According to GGA-PBEsol, a (001) slab of α-ZrSi (d_slab = 5.3 Å) has a surface energy σ of 2.50 J/m². According to GGA-PBEsol, a (111) slab of L12 Ni3Fe (No. 221) (d_slab = 4.0 Å) has a surface energy σ of 2.36 J/m². At the GGA-PBE level, the (100) surface of FeB-type HfSi (Pnma) (13.8 Å film) shows a surface energy σ of 2.43 J/m². At the GGA-PBEsol level, the (11-20) surface of α-LiGaO2 (R-3m) (7.3 Å film) shows a surface energy σ of 1.66 J/m². At the MACE-MPA-0 (machine-learned potential) level, a (10-10) slab of Ti2CO (No. 166) (d_slab = 5.2 Å) shows a surface energy σ of 2.94 J/m². According to r²SCAN, the (11-20) surface of MgZnSSe (P3m1) (10.0 Å film) has a surface energy σ of 0.48 J/m². According to GGA-PBEsol, the (11-20) surface of Pb3S2Se (P-3m1) (8.6 Å film) (remark: doubtful: it includes the strain energy of another functional's geometry) has a surface energy σ of 0.41 J/m². At the GGA-PBEsol level, a (110) slab of PtCuAl4 (No. 67) (d_slab = 8.9 Å) shows a surface energy σ of 1.30 J/m². According to MACE-MPA-0 (machine-learned potential), the (001) surface of PtGa (P213) (9.9 Å film) has a surface energy σ of 0.90 J/m². At the DFT-LDA level, a (010) slab of HfNbO4 (No. 59) (d_slab = 3.6 Å) (remark: doubtful: it includes the strain energy of another functional's geometry) shows a surface energy σ of 1.16 J/m². At the PET-MAD-S 1.6 (machine-learned potential) level, a (100) slab of TaGa3 (No. 139) (d_slab = 7.7 Å) shows a surface energy σ of 1.65 J/m². At the optB88-vdW level, a (110) slab of TiGeSi (No. 22) (d_slab = 8.4 Å) (remark: doubtful: it includes the strain energy of another functional's geometry) shows a surface energy σ of 1.93 J/m². According to GGA-PBEsol, a (001) slab of alpha-cristobalite SiO2 (No. 92) (d_slab = 5.2 Å) has a surface energy σ of 2.04 J/m². Measurements on SiO2 (amorphous) find a mean surface energy of 0.27 J/m² (surface enthalpy). At the LDA+U level, a (001) slab of TiGe2O6 (No. 5) (d_slab = 17.3 Å) (remark: doubtful: it includes the strain energy of another functional's geometry) shows a surface energy σ of 0.65 J/m². According to BLYP, a (001) slab of rock-salt HfN (d_slab = 13.5 Å) (remark: doubtful: it includes the strain energy of another functional's geometry) has a surface energy σ of 1.06 J/m². According to r²SCAN, the (100) surface of Mg2Ge3O8 (C2/m) (4.9 Å film) has a surface energy σ of 0.97 J/m². According to RPBE, a (11-20) slab of GaAlP2 (No. 160) (d_slab = 7.8 Å) (remark: doubtful: it includes the strain energy of another functional's geometry) has a surface energy σ of 0.74 J/m². At the PET-OMAD-S (machine-learned potential) level, the (001) surface of CuP2 (P21/c) (6.8 Å film) shows a surface energy σ of 1.36 J/m². At the MACE-MPA-0+D3(BJ) (machine-learned potential) level, a (11-20) slab of wurtzite ZnO (d_slab = 9.9 Å) shows a surface energy σ of 1.25 J/m². At the PET-OMat-S (machine-learned potential) level, the (10-10) surface of AuCuSn2 (P-3m1) (11.0 Å film) shows a surface energy σ of 0.61 J/m². At the GGA-PBE level, a (100) slab of Te8Se (No. 5) (d_slab = 3.7 Å) (remark: doubtful: it includes the strain energy of another functional's geometry) shows a surface energy σ of 0.06 J/m². According to MACE-MPA-0 (machine-learned potential), a (11-20) slab of NiAgIn3 (No. 156) (d_slab = 4.6 Å) has a surface energy σ of 0.57 J/m². At the GGA-PBE level, a (001) slab of Na4SnS4 (No. 114) (d_slab = 13.9 Å) (remark: doubtful: it includes the strain energy of another functional's geometry) shows a surface energy σ of 0.40 J/m². According to PET-OMAD-S (machine-learned potential), a (100) slab of AgCu2Sn (No. 31) (d_slab = 4.4 Å) has a surface energy σ of 0.89 J/m². At the GGA-PBEsol level, a (100) slab of Zr2Co2In (No. 127) (d_slab = 10.6 Å) shows a surface energy σ of 1.94 J/m². According to r²SCAN, a (110) slab of tetragonal LaC2 (d_slab = 16.8 Å) has a surface energy σ of 0.67 J/m². According to DFT-LDA, a (010) slab of TiMoAl6 (No. 12) (d_slab = 9.5 Å) (remark: doubtful: it includes the strain energy of another functional's geometry) has a surface energy σ of 2.10 J/m². According to r²SCAN, a (110) slab of MgO (No. 216) (d_slab = 6.5 Å) has a surface energy σ of 1.54 J/m². Measurements on MgO (Fm-3m) find a mean surface energy of 1 J/m² (298 K, in vacuum or inert gas). At the DFT-LDA level, a (001) slab of TiIrSi2 (No. 11) (d_slab = 18.1 Å) (remark: doubtful: it includes the strain energy of another functional's geometry) shows a surface energy σ of 2.16 J/m². At the r²SCAN level, a (0001) slab of hexagonal Na3Bi (No. 194) (d_slab = 19.2 Å) shows a surface energy σ of 0.28 J/m². According to GGA-PBEsol, a (11-20) slab of L11 CuNi (d_slab = 8.7 Å) has a surface energy σ of 2.39 J/m². According to MACE-MPA-0 (machine-learned potential), the (001) surface of pyrite-type PtBi2 (Pa-3) (13.4 Å film) has a surface energy σ of 0.44 J/m².